compound; space group; case; method; remark; result
α-quartz SiO2(0001) with 9.7 geminal silanols per nm², F-substituted at 9.7 OH sites per nm²; -; one impact of a neutral 50 eV Ar atom, incident along the normal, on a line that passes 1.19 Å from F 1.3 Å above the top and 1.39 Å from Si at the top, slab at 0 K; r2SCAN molecular dynamics; "not checked against measurements; one trajectory, not a mean"; "count of broken slab bonds among the remaining atoms after relaxation 1; count of newly formed bonds among the remaining slab atoms after relaxation 2"
solution-phase (water) cleavage of Ge-H in cluster GeH(SiH3)2-H representing SiGe, by H2O aided by H3PO4; -; 3 further explicit waters, etchant at 1 mol/L, direct path with no adduct; LC-ωPBE-D3(BJ)/SMD//B3LYP-D4; this method missed its lab check; "free energy of the pre-reaction complex with respect to the isolated reactants at 25 °C 29.8 kJ mol⁻¹; ΔG(separated reactants → TS) at 25 °C for Ge–H rupture accompanied by Ge–O formation and H transfer 151.8 kJ mol⁻¹; G_rel of the product complex (25 °C, reference: infinitely separated reactants) 37.1 kJ mol⁻¹"
the reaction Rh(C2H4)2(Cp)* → Rh(C2H4)(Cp)* + C2H4* on Rh(211) precovered with 7.9 NH per nm²; -; 1.78 nm² cell; harmonic transition-state theory on r2SCAN+rVV10//rev-vdW-DF2; "the same calculation in rev-vdW-DF2 missed its lab check on clean surfaces' barriers; the layer rearranges into a higher form than its reference, and a lower one may exist; any barrier to entering the layer is left out; the slab's lower magnetic state isn't used; may be too fast, as any rise to the separated fragments isn't counted"; log10 of the reactive uptake coefficient at 300 °C, excluding site blocking by the layer -2.8
sapphire (aluminium oxide); -; Nb_Al, charge -1, spin 3/2, about C3 symmetry; HSE06; -; "sum of Al atomic spin populations 0.11 electrons; sum of Nb atomic spin populations 2.19 electrons; sum of O atomic spin populations 0.69 electrons"
La atom occupying an Mo site in amorphous MoN; -; mean over sites; PBEsol on r2SCAN geometries; "not checked against measurements; a learned potential made the glass; some hops end in hardly any well; only 1 site gave a value; sites were chosen for an easy hop of the host's atom"; "energy barrier for hopping into an adjacent Mo vacancy 0.12 eV; vacancy-assisted diffusion activation energy measured from the Mo self-diffusion value (difference of migration barriers, less the binding to the vacancy) -2.16 eV"
amorphous indium-zinc oxide (1:5 In:Zn); -; Zn atom (bonded to 4 O at 1.93 to 2.12 Å), defect-free, quenched sample 4; r2SCAN with semicore states; "such values missed their lab check; a learned potential made the glass"; C_Q(⁶⁷Zn) 21.9 MHz
diamond(111) with H on all top C atoms, one apiece; -; "etch step (*C)2CH2 + H(g) → (*C)CH3 + *C• (H• breaking the C-C back bond; once the site has reacted with 1 H2), 0.88 nm² cell"; r2SCAN+rVV10; -; Bader charge of the reacting H atom at the transition state -0.07 e
oxidative addition (OA) saddle point of the gas-phase reaction RhCl(CO) + SiHCl3 → RhH(SiCl3)Cl(CO); -; triplet path, step 2 of 2; ωB97X-D3(BJ); -; "absolute value of the imaginary frequency 370 1/cm; sum of Hirshfeld charges on the atoms of the first reactant 0.09 e; net spin population on the first reactant fragment 1.58"
HF/hydroxylated m-ZrO2(001), θ(HF) = 0.9 nm⁻², bridging OH before adsorption 7.5 nm⁻²; -; removal of one surface atom as H2O(g), 1.07 nm² cell; r2SCAN+rVV10; "not checked against measurements; an upper bound"; ΔE_rem (minimum over sites found, any ligands supplied by the surface) 1.62 eV
amorphous phase of In-Ga-Zn-O with 2:1:3 cation stoichiometry; -; "O atom (bonded to 2 In and 2 Zn; to 1 In and 3 Zn without the defect; 3.52 Å from the defect) at an O vacancy holding two H (charge +2; as one H on metal and a hydroxyl; the missing O was bonded to 1 Ga and 3 Zn; nearest metals Zn at 1.9 Å, Zn at 2.0 Å, Zn at 2.3 Å, Ga at 3.1 Å and Zn at 3.4 Å)"; HSE06 on r2SCAN geometries; "such values missed their lab check; a learned potential made the glass"; oxygen-17 quadrupolar coupling C_Q 2.10 MHz
Ni(CH3CH(CH3)NC(CH3)NC(CH3)CH3) adsorbate on NiAl(100) with Al termination; -; -; optB88-vdW//rev-vdW-DF2; the same calculation in rev-vdW-DF2 missed its lab check; formation energy referenced to solid Ni and gas-phase CH4, NH3 and H2 4.11 eV
decomposition of surface-bound N2O to surface-bound NO and N on Ru(0001) with 2.0 coadsorbed CH2CHCHCH2 per nm²; -; 1.02 nm² cell; optB88-vdW//rev-vdW-DF2; not checked against measurements; reaction energy with each species adsorbed separately -2.03 eV
Ge(110) surface with Cl termination; -; neutral Se atom on Ge's site, 1.36 nm² cell; RPBE//r2SCAN+rVV10; "r2SCAN+rVV10 missed its lab check; includes the strain of a crowded layer"; "segregation energy from the sixth atomic layer to the top atomic layer, negative if favourable -1.01 eV; layer-6-to-layer-4 segregation energy, negative values favour segregation -0.17 eV; segregation energy from the sixth atomic layer to the top atomic layer, with that site's Cl released to the gas as ½ Cl2 (negative if favourable) -0.89 eV"
bare anatase TiO2 (101) slab; -; reaction Ti* + Htfac(g) → Ti(tfac)* + H* (on O) (tfac = trifluoroacetylacetonate) at a top Ti atom (originally bonded to 5 O), 1.55 nm² cell; rev-vdW-DF2//r2SCAN+rVV10; not checked against measurements; reaction energy of the ligand's uptake -1.10 eV
β-Si3N4(0001) surface terminated with 6.0 NH2 and 6.0 NH per nm²; -; band of the Si-N stretch of NH2 bonded to Hf and Si (4 modes per cell) at the reacting site before the step N-HfCl(NH2)2* + NH3 → N-Hf(NH2)3* + HCl (earlier: HfCl4 binds at N-H and loses Cl as HCl, then NH3 replaces the grafted group's Cl with NH2, releasing HCl (twice)), 1.5 nm² cell; rev-vdW-DF2; -; d_avg of the bonds involved in the stretching mode 1.772 Å
titanium mononitride; Fm-3m, No. 225; A step (close-packed, with a square microfacet) on the Ti-ended (111) surface, unreconstructed, one layer high, from the vicinal (223) surface with terraces 12.0 Å wide, second lowest-energy edge termination in PBEsol at midway chemical potentials, whose least coordinated atom is Ti with 3 neighbours, with 0.33 more N atoms per period than the crystal and its terraces would have; RPBE on rescaled PBEsol geometries; "the same calculation in r2SCAN+rVV10 missed its lab check; the unreconstructed terrace may be unstable against steps"; "ledge energy per edge period with μ at the mean of its pure-element bounds -428 meV; E_step per unit length (μ midway between the pure-element limits) -141.5 meV/Å; formation energy per step period at the chemical potential of elemental titanium 83 meV; formation energy per step period at the chemical potential of elemental nitrogen -940 meV"
silicon-I; -; (Se_Si–F_i) defect complex, net spin 0 μB at charge +1 and 1 μB at charge 0; HSE06; "it has rearranged away from the named sites; depends on the cell's size; such values missed their lab check"; "relaxation energy in charge state +1, from the equilibrium geometry of charge state 0 0.02 eV; mean number of phonons emitted (Huang–Rhys factor) on relaxing in charge state +1 from the charge 0 geometry 0.84; effective phonon frequency ħΩ for charge state +1 in the +1/0 configuration coordinate diagram 21 meV; relaxation energy in charge state 0, from the equilibrium geometry of charge state +1 0.02 eV; mean number of phonons emitted (Huang–Rhys factor) on relaxing in charge state 0 from the charge +1 geometry 0.81; effective phonon frequency ħΩ for charge state 0 in the +1/0 configuration coordinate diagram 19 meV"
pristine Pt(111); -; "Cl atom (bonded to Hf, and to Pt of the surface; one of 3 alike) of intact adsorbed HfCl4, coverage 0.94 per nm²"; r2SCAN+rVV10; -; "length of the Cl–Hf bond 2.51 Å; adsorbate–surface Cl–Pt bond length 2.42 Å; height relative to the topmost heavy atom of the surface before adsorption 2.5 Å"
borophosphosilicate glass with a 3:2:14 molar ratio of boron to phosphorus to silicon (model composition Si28B6P4O75); -; reaction Si-O + HBr → Si-Br + H-O of one molecule with one Si-O bond, at one 1.61 Å bond picked as typical, with the attacked Si bonded to 4 O, and the leaving O to 2 Si at an angle of 150° to the bond; transition-state theory on r2SCAN+rVV10; "not checked against measurements; the glass is a bond-switching model; rough, as the saddle's unstable mode wasn't resolved; no tunnelling or back reaction"; "base-10 logarithm of the ZPE-inclusive rate prefactor in s⁻¹ at 25 °C 10.7; log₁₀ k (k in s⁻¹, from the reactant complex, 400 °C) -4.6; lg r at 400 °C (reaction frequency r per bond in s⁻¹, gas uptake equilibrated at 1 bar) -9.1; base-10 logarithm of the ZPE-inclusive rate prefactor in s⁻¹ at 400 °C 11.2; log₁₀ k (k in s⁻¹, from the reactant complex, 900 °C) 2.3; lg r at 900 °C (reaction frequency r per bond in s⁻¹, gas uptake equilibrated at 1 bar) -3.2"
amorphous gallium-zinc oxide (2:1 Ga:Zn); -; "O atom (neighbours Ga at 1.80 Å (which has 4 O), Ga at 1.85 Å (3 O), Zn at 1.92 Å (4 O); 2.8 Å from the defect) at an O vacancy holding one H (charge -1; as H on metal; the missing O was bonded to 3 Ga; nearest metals Ga at 1.6 Å, Ga at 1.7 Å, Ga at 2.2 Å, Zn at 3.3 Å and Ga at 3.5 Å)"; LAK on r2SCAN geometries; "such values missed their lab check; a learned potential made the glass; metals trap two of the electrons"; "oxygen-17 quadrupolar coupling C_Q 3.70 MHz; asymmetry parameter η of the electric field gradient tensor 0.40"
gaseous BH(OiPr); -; name: hydrido(isopropoxo)boron; binary-encounter-Bethe (BEB) theory on Hartree-Fock orbitals with an ωB97M-V threshold; this method missed its lab check; peak electron-impact total ionization cross section (TICS) 11.3 Å²
ZnF2(110); -; reaction Zn(CH3CN)* + 2 F* → Zn vacancy + ZnF2(CH3CN)(g) at a top Zn atom (originally bonded to 5 F), 1.65 nm² cell; HSE06-D3(BJ)//r2SCAN+rVV10; not checked against measurements; energy cost of releasing the etch product from the surface into the gas phase 4.14 eV
(2×1)-O/W(110) with 1/2 ML of O at 3-fold sites; -; reaction H2O → OH* + H* (dissociative adsorption), 1.13 nm² cell; r2SCAN+rVV10; -; "TS bond length of the H–O bond that is cleaved 1.19 Å; lower limit of the transition-state imaginary frequency 819 1/cm"
monoclinic hafnium dioxide; -; (C_O–La_Hf) defect complex, charge -2, spin 1/2, on the O site with 4 Hf at a mean 2.20 Å, about C1 symmetry, nucleus: O with 3 Hf at 2.04 to 2.17 Å, 2.85 Å from the atom with the most spin; DD-PBE0 on HSE06 geometries; -; "¹⁷O hyperfine coupling (A_xx + A_yy + A_zz)/3 -12.0 MHz; axial component of the ¹⁷O hyperfine tensor, (A∥ − A_iso)/2 -4.72 MHz; ¹⁷O quadrupole coupling constant -0.80 MHz; net spin within the atom's Voronoi cell 0.033 electrons"